First-principles data

When PdSr2O3(010) surface (space group Immm) (4.0 Å thin film) is calculated with DFT-PBEsol, the calculated min. direct gap is 0.631 eV.

We ran DFT (LDA) on α-copper metavanadate(100) surface (space group P-1) (13.3 Å thin film) and found that its work function is 6.49 eV.

We ran PET-OMat-S (machine-learned potential) on aluminum on the silicon site (next to 3 Co, 1 Ni and 6 Si) in Ni2CoSi6 (space group P-3m1) (substituted fraction x = 1/24) and found that its ΔE_sub is -0.27 eV.

We ran PBE+D3(BJ) on a free-standing 2D crystal of GaInO2 (space group P3m1) (thickness of 2 layers) and found that its average DOS within approximately ±0.2 eV of the Fermi level is 0.125 states/eV per atom.

We ran PET-OMAD-S (machine-learned potential) on TiGe2O6 (space group C2) and found that its average volume per atom is 15.3 Å³ per atom.

We ran DFT-PBE on AlCu5(100) surface (space group C2/m) (12.7 Å thin film) and found that its specific surface energy is 1.34 J/m^2.

When Sc3Mg (space group Imm2) is calculated with MACE-MPA-0 (machine-learned potential), the average volume per atom is 24.2 Å³ per atom.

We ran DFT-PBE on MgK2H2F2(001) surface (space group I4/mmm) (13.3 Å thin film) and found that its valence band maximum below the vacuum level is 4.27 eV.

We ran DFT (r2SCAN) on a neutral platinum-on-germanium antisite in Pt2Ti2GeSi (space group P-4m2) (48-atom simulation cell, -0.75% equibiaxial strain parallel to (001)) and found that its calculated width of the largest electronic gap close to E_F is 0.534 eV and its calculated ε(lowest unoccupied) − ε(highest occupied) is 0.000 eV.

We ran rev-vdW-DF2 on W2TaN3 (space group P-6m2) and found that its average DOS within approximately ±0.2 eV of the Fermi level is 0.431 states/eV per atom.

When Ga3PAs2 (space group Imm2) is calculated with MACE-MPA-0 (machine-learned potential), the average volume per atom is 22.6 Å³ per atom.

When the (100) surface of TiWO5 (space group Pmn21) (7.6 Å film) is calculated with DFT (r2SCAN), the electron affinity χ is 4.72 eV.

We ran optB88-vdW on Pb2RbAsBr2(11-20) surface (space group P-6m2) (6.4 Å thin film) and found that its valence band maximum below the vacuum level is 4.42 eV.

When nitrogen on the carbon site in NbC (niobium monocarbide) (space group I4/mmm) (1-in-16 doping, with +1.6% equibiaxial strain parallel to (001)) is calculated with DFT-PBEsol, the average DOS within approximately ±0.4 eV of the Fermi level is 0.366 states/eV per atom.

When Ga3P2As(11-20) surface (space group P3m1) (5.8 Å thin film) is calculated with DFT-PBEsol, the mean distance to the closest neighbouring atom is 2.356 angstrom, the extent of the slab's atomic coordinates along the surface normal is 4.536 angstrom and the minimum nearest-neighbour distance is 2.320 angstrom.

When Pt2GeSi (space group Pmc2_1) is calculated with DFT-PBEsol, the average DOS within approximately ±0.2 eV of the Fermi level is 0.236 states/eV per atom.